Computed values

## MgZn2O3 (space group Cm, No. 8), +3.6% biaxial strain in the (100) plane
r2SCAN results
longest distance from Zn to its first shell of neighbours: 2.016 Å
strain normal to the (100) plane: -3.925 %

## Mg4CdZnO6 (space group P2/m, No. 10), at 8 GPa
PBEsol results
longest distance from Zn to its first shell of neighbours: 2.191 Å
change in volume: -4.443 %

## Zr4PtZn (space group C2/m, No. 12), +2% biaxial strain in the (001) plane
PBEsol results
longest distance from Zn to its first shell of neighbours: 2.912 Å
strain normal to the (001) plane: -1.784 %

## MgZnW2O8 (space group P2), +2.4% uniaxial strain along [001]
PBEsol results
longest distance from Zn to its first shell of neighbours: 2.169 Å
mean transverse strain: -0.738 %

## Zn6S5Te (space group Cm), -1% uniaxial strain along [100]
PBE results
longest distance from Zn to its first shell of neighbours: 2.599 Å
mean transverse strain: 0.277 %

## MgZnO2 (space group Pmn21, No. 31), +1% biaxial strain in the (001) plane
PBEsol results
longest distance from Zn to its first shell of neighbours: 1.998 Å
strain normal to the (001) plane: -1.135 %

## CdZnO2 (space group Cm), +2% biaxial strain in the (001) plane
PBEsol results
longest distance from Zn to its first shell of neighbours: 2.015 Å
strain normal to the (001) plane: -3.169 %

## ZnSn2GeO4 (space group Cm, No. 8), -1.2% biaxial strain in the (100) plane
PBE results
longest distance from Zn to its first shell of neighbours: 2.059 Å
strain normal to the (100) plane: 0.241 %

## CdZn3O4 (space group Amm2, No. 38), +1% biaxial strain in the (001) plane
PBE results
longest distance from Zn to its first shell of neighbours: 2.066 Å
strain normal to the (001) plane: -1.554 %

## FeZn13 (space group C2/m, No. 12), +1% biaxial strain in the (001) plane
PBE results
longest distance from Zn to its first shell of neighbours: 3.192 Å
strain normal to the (001) plane: -0.838 %

## CdZnSeTe (space group Pmm2, No. 25), -1.6% biaxial strain in the (100) plane
PBE results
longest distance from Zn to its first shell of neighbours: 2.638 Å
strain normal to the (100) plane: 1.383 %

## MgCd4Zn3O8 (space group Pm, No. 6), -2.4% uniaxial strain along [001]
r2SCAN results
longest distance from Zn to its first shell of neighbours: 1.999 Å
mean transverse strain: 0.963 %

## LaZn2 (space group Imma, No. 74), at 2 GPa
r2SCAN results
longest distance from Zn to its first shell of neighbours: 2.745 Å
change in volume: -3.923 %

## Zn2SSe (space group Pmn21), +0.8% biaxial strain in the (010) plane
r2SCAN results
longest distance from Zn to its first shell of neighbours: 2.455 Å
strain normal to the (010) plane: -0.633 %

## Zn7S6Se (space group Imm2, No. 44), -1% biaxial strain in the (001) plane
r2SCAN results
longest distance from Zn to its first shell of neighbours: 2.431 Å
strain normal to the (001) plane: 1.143 %

## Ca2PtZn (space group Amm2, No. 38), +1.6% uniaxial strain along [010]
PBE results
longest distance from Zn to its first shell of neighbours: 2.565 Å
mean transverse strain: -0.453 %

## CdZn5O6 (space group Pmm2, No. 25)
PBE results
longest distance from Zn to its first shell of neighbours: 2.023 Å

## Ba2ZnS3 (space group Pnma), -1% biaxial strain in the (001) plane
PBE results
longest distance from Zn to its first shell of neighbours: 2.469 Å
strain normal to the (001) plane: 0.764 %

## Mg3ZnO4 (space group Cmmm, No. 65), -1.6% uniaxial strain along [010]
PBE results
longest distance from Zn to its first shell of neighbours: 2.179 Å
mean transverse strain: 0.513 %

## BeZn2 (space group Amm2), +0.5% biaxial strain in the (100) plane
PBE results
longest distance from Zn to its first shell of neighbours: 2.904 Å
strain normal to the (100) plane: -0.303 %

## zinc metastannate (ZnSnO3) (space group C2/m, No. 12), +1.6% biaxial strain in the (100) plane
PBE results
longest distance from Zn to its first shell of neighbours: 2.066 Å
strain normal to the (100) plane: -1.795 %

## Zn3STe2 (space group C222, No. 21), +1.2% biaxial strain in the (001) plane
PBEsol results
longest distance from Zn to its first shell of neighbours: 2.626 Å
strain normal to the (001) plane: -1.395 %

## cesium tetrabromozincate (Cs2ZnBr4) (space group Pnma, No. 62), +0.5% uniaxial strain along [010]
r2SCAN results
longest distance from Zn to its first shell of neighbours: 2.414 Å

## orthorhombic ZnSiN2 (space group Pna21), at 15 GPa
r2SCAN results
longest distance from Zn to its first shell of neighbours: 2.006 Å
change in volume: -5.938 %